r²SCAN+D3(BJ) predicts that a neutral F interstitial (F$_\text{i}$) in Bi$_2$AgRuO$_6$ (space group R3) (supercell size: 30 atoms, reference: pure elements) (remark: doubtful: it includes the strain energy of another functional's geometry) has a formation energy of -1.3 eV.
MVS predicts that a neutral Al-on-Fe antisite in Bi2FeAlO6 (space group R-3) (40-atom cell) (remark: not the ground state) has a computed widest gap near the Fermi level of 1.571 eV and a computed gap between filled and empty levels of 1.571 eV.
v2-sregTM predicts that the (110) surface of BeSnSb2 (space group I-42d) (19.2 Å film) has an ionization energy of 4.6 eV.
HSE06 predicts that MoNb$_5$C$_6$ (space group P$\bar{6}$2m) has a computed band gap of 0.0 eV.
PBEsol predicts that an AgCa$_5$(101) slab (space group P4/mmm) (thickness t = 11.0 Å) has a density of states within about 0.2 eV of the Fermi level of 1.299 states/eV per atom.
r2SCAN gives a neutral Si-on-C antisite (Si$_\text{C}$) in GeSi$_3$C (space group R$\bar{3}$m) (40-site supercell) a density of states within about 0.4 eV of the Fermi level of 0.050 states/eV per atom.
PBEsol gives an AuYSi(11$\bar{2}$0) slab (space group P6$_3$mc) (thickness t = 8.5 Å) a computed band gap of 0.0 eV.
HSE06+D3(BJ) gives a 2D sheet of Ta$_2$CSb$_2$ (space group R$\bar{3}$m) (3L) a density of states within about 0.2 eV of the Fermi level of 0.322 states/eV per atom.
PBEsol gives a NiTiHfSi$_3$(010) slab (space group Amm2) (thickness t = 5.6 Å) a surface energy of 2.1 J/m2.
HISS gives a Mo$_2$WNb(100) slab (space group Immm) (thickness t = 9.5 Å) a computed band gap of 0.0 eV.
HSE06 predicts that a CrSrF$_6$(11$\bar{2}$0) slab (space group R$\bar{3}$m) (thickness t = 7.1 Å) has a largest spin moment on one atom of 1.956 μB.
HSE06 predicts that a neutral Al-on-Mo antisite (next to 4 Al, 2 Cu and 8 Mo) in Mo5CuAl2 (space group P-4m2) (32-atom cell) has a density of states within about 0.4 eV of the Fermi level of 0.430 states/eV per atom.
AM05 gives silver tantalate (space group R$\bar{3}$c) a computed widest gap near the Fermi level of 1.794 eV and a computed gap between filled and empty levels of 1.794 eV.
HSE06 gives a neutral native S interstitial (S$_\text{i}$) in Ni$_3$Cs$_2$S$_4$ (space group Fmmm) (36-site supercell) a computed widest gap near the Fermi level of 2.371 eV and a computed gap between filled and empty levels of 2.371 eV.
LDA gives C incorporated on the N sublattice (C$_\text{N}$) in filled β-Mn-type Ni$_2$Mo$_3$N (substitution level 1/4) (remark: doubtful: it includes the strain energy of another functional's geometry) a substitution energy of 1.9 eV.
SevenNet-l3i5 (machine-learned potential) gives a neutral native Ta interstitial (Ta$_\text{i}$) in Sn$_2$TaBa$_3$O$_9$ (space group P4/mmm) (supercell size: 30 atoms, reference: pure elements) a formation energy of 3.9 eV.
r2SCAN predicts that LiKCsSb (space group P2$_1$/m) has a formation energy of -0.6 eV/atom.
r2SCAN predicts that In$_4$NPAs$_2$ (space group Pmm2) has a lattice constant a of 4.083 Å, a lattice constant b of 8.232 Å, a lattice constant c of 5.725 Å, a density of 5.645 g/cm³, a mean distance to the nearest neighbour of 2.397 Å and a mean distance from In to its nearest neighbour of 2.316 Å.
PBEsol gives SnGaBaSb$_3$ (space group P2$_1$/m) a density of states within about 0.4 eV of the Fermi level of 0.264 states/eV per atom.
HSE06 predicts that the neutral Sn vacancy (V$_\text{Sn}$) in Sr$_2$SbSnAs (space group P$\bar{1}$) (supercell size: 30 atoms, reference: pure elements) (remark: doubtful: it includes the strain energy of another functional's geometry) has a formation energy of 1.2 eV.
PBEsol gives AcHO$_2$ (space group P2$_1$) a formation energy of -2.6 eV/atom.
PBEsol predicts that a (11-20) film of BaYZn2Ge2 (about 8 Å thick (on the ordered crystal's own axes)) has a lattice constant a of 7.334 Å, a lattice constant b of 8.831 Å, a mean distance to the nearest neighbour of 2.678 Å and a height between the outermost atoms of 6.687 Å.
HSE06 gives Ta substituting for Se (site 1 of 2) in gamma-GaSe (space group R3m) (25% Ta) a computed gap between filled and empty levels of 0.000 eV.
MS0 gives an Ag$_5$Pd$_6$Mg(010) slab (space group Cmmm) (thickness t = 18.0 Å) a work function of 4.7 eV.
vdW-DF2 gives a (010)-oriented slab of Co$_5$Fe (~10 Å thick) a work function of 4.4 eV.
SG4 predicts that a Zn$_3$Mo(0001) slab (space group P6$_3$/mmc) (thickness t = 6.6 Å) (remark: doubtful: it includes the strain energy of another functional's geometry) has a surface energy of 1.9 J/m2.
optB88-vdW gives Hf incorporated on the In sublattice (Hf$_\text{In}$) in In$_2$Au (space group Fm$\bar{3}$m) (6.25% Hf substitution) a density of states within about 0.4 eV of the Fermi level of 0.391 states/eV per atom.
r2SCAN gives a neutral Mo vacancy in NbMoCN (space group P-6m2) (32-atom cell) a mean outward shift of the defect site's first shell of neighbours of 0.057 Å and a largest shift of a host atom of 0.210 Å.
PBEsol gives ZnNiPtHf (space group I$\bar{4}$m2) a bulk modulus of 186 GPa.
r²SCAN+rVV10 gives Zn substituting for Li in Li2CuAsS4 (space group I-42m) (1 in 8) a substitution energy of 1.4 eV.
PBEsol gives V4AlC2 (space group Cmcm) a density of states within about 0.4 eV of the Fermi level of 0.639 states/eV per atom.
PET-OMat-S (machine-learned potential) predicts that Ag substituting for Ni in CoPt4Ni4 (space group I4/mmm) (1 in 12) has a substitution energy of 0.7 eV.